DFT results

crystal & space group & case & method & remark & result & experiment \\
\hline
orthorhombic B1 O4 P1 & C222₁ & - & AFQMC on cohesion (with the RPA's size correction) & - & auxiliary-field QMC cohesive energy E_coh 5.90 eV atom⁻¹; proportion of the cohesion energy arising from correlation effects 33 % & - \\
monoclinic Br5 H1 Tl2 V2 & C2/m & - & r2SCAN+U+rVV10 & - & cell volume per atom 26 Å³ per atom & - \\
cubic Br6 Cs2 In1 K1 & Fm3̄m & - & r2SCAN+rVV10 & - & cell volume per atom 37 Å³ per atom & - \\
orthorhombic Li1 Mn2 S1 Se2 & Cmc2₁ & - & DFT (r2SCAN) & - & largest local moment 3.99 μ_B; net magnetization 0.75 T; modulus of the electron spin polarization P(E_F) 100 %; FM stabilisation energy against the most favourable competing order 9.3 meV per magnetic atom & - \\
Na3CaMnO5 & P1 & - & DFT (r2SCAN) & - & magnetic moment 0.0 μB per atom & - \\
orthorhombic Al1 F5 Ni1 & Immm & - & r2SCAN+U & - & formation energy -3.1 eV atom⁻¹ & - \\
tetragonal Ca1 Ge1 N1 & P4/nmm & - & DFT (r2SCAN) & - & cell volume per atom 16 Å³ per atom & - \\
orthorhombic B1 Ti1 V2 & Cmcm & - & DFT-PBE & - & formation energy -0.4 eV atom⁻¹ & - \\
rhombohedral Co3 La5 Te4 & R3̄m & - & DFT (r2SCAN) & - & magnetic moment 0.2 μB per atom & - \\
trigonal H3 Mo2 Ru6 & P3̄m1 & - & DFT-PBE & - & magnetic moment 0.0 μB per atom & - \\
rhombohedral Ag3 Bi2 Cs3 & R3̄m & gap: HSE06, wavelength: 589, thickness: 500 & PBE with spin-orbit coupling, by independent particles and with the shift to HSE06's gap & - & ε_∞ (IPA+SOC) 8.98 & - \\
tetragonal F7 Re1 Sc1 & I4mm & - & r2SCAN+rVV10 & - & theoretical E_gap 1.7 eV & - \\
hexagonal Al2 La1 & P6/mmm & - & DFT-PBEsol & - & formation energy -0.4 eV atom⁻¹ & Al2 La1 (Fd-3m): formation enthalpy -36.1 kcal/mol, or -0.522 eV/atom (298 K) \\
orthorhombic Be1 La1 Pd2 & Cmcm & - & DFT (r2SCAN) & - & cell volume per atom 18 Å³ per atom & - \\
K3Ni2F7 & I4/mmm & - & r2SCAN+U fit to orders & - & magnon band width W_mag (fit to spin configurations) 58 meV; paramagnetic Curie temperature θ_p by total-energy mapping of magnetic orders -237 K; spin-wave velocity (total-energy mapping) 22.8 km s⁻¹; mean-field Néel temperature T_N from energy mapping 226 K & - \\
C14 TaCo2 & P63/mmc & - & DFT (r2SCAN) & - & formation energy -0.1 eV atom⁻¹ & - \\
rhombohedral K2 Sc1 Se4 Y1 & R3̄m & - & r2SCAN+rVV10 & the crystal is unstable & energy to release solid Se 3.69 eV per Se atom & - \\
CoTiNb2S6 & P6322 & - & DFT (r2SCAN) & - & magnetic moment 0.1 μB per atom & - \\
tetragonal Ba1 Ca1 Mg1 & I4mm & - & DFT (r2SCAN) & - & density 2.64 g/cc; cohesive energy of the solid 1.97 eV atom⁻¹; total density of states (TDOS) at E_F 1.10 per eV per atom & - \\
hexagonal B2 Sb1 Ti2 & P6̄m2 & - & DFT-PBE & - & bulk modulus B_0 158 GPa & - \\
cubic Cs2 O6 Te1 Ti1 & Fm3̄m & - & DFT (r2SCAN) & - & magnetic moment 0.0 μB per atom & - \\
orthorhombic As2 Cd1 Sr2 & Cmc2₁ & - & DFT-PBE & - & density 4.93 g/cc; decomposition energy (negative if stable) -72 meV per atom; cohesive energy of the solid 2.95 eV atom⁻¹ & - \\
hexagonal He1 Hg3 & P6₃/mmc & - & HSE06+D3 & - & formation energy 0.2 eV atom⁻¹ & - \\
orthorhombic Te & Immm & - & DFT-PBE & - & theoretical E_gap 0.0 eV & Te (trigonal): band gap 0.33 eV (300 K, direct) \\